trigonal Co2AlSi2 (space group P-3m1), neutral Vac_Co, at the Co-rich extreme
functional: r²SCAN
formation enthalpy: 1.11 eV